non-crystalline Al2O3 layer over a non-crystalline InGaZnO4 underlayer, added S atom (bonded to 3 O at 1.51 to 1.61 Å; 2.3 Å into the amorphous InGaZnO4 from the interface) at an O vacancy with added S (charge +6; 2.3 Å into the amorphous InGaZnO4 from the interface) in a stack by hybrid DFT (HSE06) (remark: one small model of the interface; includes a wider rearrangement of the stack; an unsure alignment; atoms move off their sites; the passivant doesn't stay bonded at the defect) -> S IAO charge (ground state) 1.69 e